Simulation summary

We ran RPBE//rev-vdW-DF2 on H₂* → 2 H* on Al/Ir-terminated IrAl(110) (remark: not checked against measurements) and found that its ΔrE for separately adsorbed species is -1.04 eV.
When the reaction SiBr2Cl* → SiBr2* + Cl* on Si-terminated ZrSi2(021) (axes c < a < b) is calculated with rev-vdW-DF2 (remark: not checked against measurements), the ΔrE for separately adsorbed species is -0.72 eV.
When the reaction HfCl4 → HfCl3* + Cl* at a full inhibitor layer of (dimethylamino)trimethylsilane (bound by SiMe3(NMe2) → SiC5H14N* + ½ H2; 2.0 per nm²) on Mo(110) (clean surface) (1.54 nm² cell) is calculated with optB88-vdW//r2SCAN+rVV10 (remark: not checked against measurements; other bonds change too; the inhibitors move aside, over an unknown barrier), the energy change of reaction from isolated reactants to adsorbed products is -1.53 eV.
We ran rev-vdW-DF2//r2SCAN+rVV10 on the reaction [C2H5O]* + MoO2Cl2 → Cl* + [C2H5O]MoO2Cl at a full inhibitor layer of ethanol (bound by EtOH + OH* → C2H5O* + H2O; 4.1 per nm²) on amorphous TiO₂ surface bearing 4.1 OH groups per nm² (1.46 nm² cell) (remark: not checked against measurements; one patch of a glass that a learned potential made) and found that its reaction energy from the separated reactants to the separated products is 0.01 eV.
We ran RPBE//rev-vdW-DF2 on the reaction cyclo[C(CHC)CH(O)CCHCHCH]* → cyclo[C(CHC)CCHCHCCH(O)]* + H* on Ru(10-15) (remark: not checked against measurements) and found that its ΔrE for separately adsorbed species is 0.13 eV.
We ran RPBE//rev-vdW-DF2 on the elementary step SiBrCl* → SiBr* + Cl* on the Si-terminated (210) surface of TiSi (cell with b < c < a) (remark: not checked against measurements) and found that its ΔrE for separately adsorbed species is -0.07 eV.
We ran optB88-vdW//r2SCAN+rVV10 on the reaction MoO2Cl2 → MoO2Cl* + Cl* at a full inhibitor layer of HCOOH (bound by HCOOH → CHO2* + ½ H2; 5.6 per nm²) on clean TiN (100) facet (1.78 nm² cell) (remark: not checked against measurements; other bonds change too; the inhibitors move aside, over an unknown barrier) and found that its energy change of reaction from isolated reactants to adsorbed products is -0.04 eV.
When the elementary step CH₃NH* + * → CH₃N* + H* on C54-TiSi₂(111) with Si termination is calculated with rev-vdW-DF2 (remark: not checked against measurements), the ΔrE for separately adsorbed species is -0.06 eV.
We ran optB88-vdW//rev-vdW-DF2 on the reaction Ir(acac)(CO)* → Ir(acac)* + CO* on Ir(111) (acac: acetylacetonate) (remark: this method puts whole depositions too far uphill) and found that its ΔrE for separately adsorbed species is 0.06 eV.
We ran rev-vdW-DF2 on the decomposition of surface-bound Ta(CH₃)₂ to surface-bound Ta(CH₃) and CH₃ on aluminum-terminated Al₃Ta(110) (remark: this method puts whole depositions too far uphill) and found that its ΔrE for separately adsorbed species is 0.53 eV.
We ran rev-vdW-DF2//r2SCAN+rVV10 on the etch step (*Si)(*SiH)2SiCl + Cl(g) → (*SiH)2SiCl2 + *Si• (Cl• breaking the Si-Si back bond) on Si(110) with one H on each top Si atom (1.25 nm² cell) (remark: not checked against measurements; without the halogen atom's spin-orbit coupling) and found that its reaction energy from the separated reactants to the product is -1.70 eV.
When the reaction C4H10N* → C4H9* + HN* at a full inhibitor layer of butylamine (bound by BuNH2 → C4H10N* + ½ H2; 6.1 per nm²) on W(110) (clean surface) (1.48 nm² cell) is calculated with rev-vdW-DF2//r2SCAN+rVV10 (remark: r2SCAN+rVV10 missed its lab check on layers' densities and losses; the products may lie far above their lowest places), the reaction energy ΔE, products in the adsorbed state is -0.24 eV.
We ran rev-vdW-DF2 on the reaction AlCpI* → Al(Cp)* + I* on Al/Ni-terminated NiAl(110) (remark: this method puts whole depositions too far uphill) and found that its ΔrE for separately adsorbed species is -0.51 eV.
When the reaction N-H* + HfCp(NMe2)3 → N-Hf(C5H5)(NMe2)2* + HNMe2 (HfCp(NMe2)3 = (cyclopentadienyl)tris(dimethylamido)hafnium) at a full inhibitor layer of 1,2,4-triazole (bound by triazole + NH2* → C2H2N3* + NH3; 3.4 per nm²), less one molecule per cell, on a-Si₃N₄ with an areal density of 4.3 per nm² for NH₂ and 4.3 per nm² for NH (1.16 nm² cell) is calculated with r2SCAN+rVV10 (remark: not checked against measurements; its edge-sharing tetrahedra may be unusually reactive; one patch of a glass that a learned potential made; the slab has a lower form), the energy change of reaction from isolated reactants to adsorbed products is 0.14 eV and the reaction energy from the separated reactants to the separated products is 0.06 eV.
When the reaction Si-O + H2O → Si-OH + H-O of one molecule with one Si-O bond in amorphous SiO2 of ordinary density, built by bond switching (at one 1.63 Å bond picked for a low transition state, with the attacked Si bonded to 4 O, and the leaving O to 2 Si at an angle of 130° to the bond) is calculated with r2SCAN on r2SCAN+rVV10 geometries (remark: the same calculation in r2SCAN+rVV10 missed its lab check on reaction energies; the glass is a bond-switching model), the overall reaction energy from the free gas molecule and guest-free glass to the product (negative if downhill) is -0.28 eV.
When the reaction [C4H9O3P]H* + MoCl5 → [C4H9O3P]MoCl4* + HCl at a full inhibitor layer of butylphosphonic acid (bound by BuPO3H2 + OH* → PC4H10O3* + H2O; 3.3 per nm²), less one molecule per cell, on amorphous HfO2 with 6.7 OH per nm² (1.19 nm² cell) is calculated with r2SCAN+rVV10 (remark: not checked against measurements; one patch of a glass that a learned potential made), the reaction energy from the separated reactants to the separated products is -0.12 eV.
When the reaction NbCp(CO)4* → Nb(cyclo[CCHCHCHCH])(CO)4* + H* on Si-terminated NbSi2(10-12) is calculated with optB88-vdW//rev-vdW-DF2 (remark: this method puts whole depositions too far uphill; the surface itself rearranges), the ΔrE for separately adsorbed species is -0.32 eV.
We ran rev-vdW-DF2//r2SCAN+rVV10 on the ligand transfer F* + SiCl4 → Cl* + SiFCl3, which hands Cl to the added Al atom (originally bonded to 5 F; already with 2 Cl in place of as many F) on α-AlF3(01-12) with one added AlF3 unit (1.92 nm² cell) (remark: not checked against measurements; a state may be metastable) and found that its reaction energy with the surface in its lowest-energy configuration found, separated reactants to separated products is -0.08 eV.
We ran RPBE//r2SCAN+rVV10 on the reaction H* + H* → H2(g) (recombinative desorption) at neighbouring atoms of two dimers in one row (Ge-H and Ge-H) on otherwise clean Ge(001)-(2×1) with the first atom dimerised to one Sb atom (2.56 nm² cell) (remark: not checked against measurements) and found that its ΔE_rxn (separated products) is 0.76 eV, its energy of reaction to the adsorbed products (desorption not included) is 0.78 eV and its E_des (product) is -0.02 eV.
When the reaction chain-C6* → 2 CCC* on Si-terminated tetragonal WSi2(112) (chain-C6: a chain of bare carbon atoms) is calculated with rev-vdW-DF2 (remark: not checked against measurements; the surface itself rearranges), the ΔrE for separately adsorbed species is 0.65 eV.
When the etch step (*Ge)GeF3 + HF(g) → *GeH + GeF4(g) (HF breaking the last Ge-Ge back bond; once the site has reacted with 2 F2) on Ge(100)-(2×1), with one F on each dimer atom (1.28 nm² cell) is calculated with rev-vdW-DF2//r2SCAN+rVV10 (remark: not checked against measurements; may include the relief of strain in an etched pit; the by-product is still bonded), the ΔE (separated reactants → adsorbed products) is 0.35 eV and the energy required to desorb the volatile reaction product is 0.07 eV.
We ran RPBE//rev-vdW-DF2 on the splitting of surface-bound CH₂NH₂ into surface-bound CH₂NH and one hydrogen adatom on the molybdenum/silicon-terminated (110) face of tetragonal MoSi₂ (remark: not checked against measurements) and found that its ΔrE for separately adsorbed species is -0.10 eV.
When the reaction TaH3Cp2* → TaH3(Cp)* + (Cp)* on Si-terminated TaSi2(10-12) is calculated with RPBE//rev-vdW-DF2 (remark: this method puts whole depositions too far uphill; the surface itself rearranges), the ΔrE for separately adsorbed species is -0.68 eV.
We ran rev-vdW-DF2//r2SCAN+rVV10 on the reaction SnCl4(g) → SnCl3* + Cl* (dissociative adsorption) at the two atoms of one dimer (bare Ge and bare Ge) on otherwise H-covered Si(001)-2×1 (2.36 nm² cell) (remark: not checked against measurements) and found that its reaction energy relative to the separated reactants is -2.45 eV.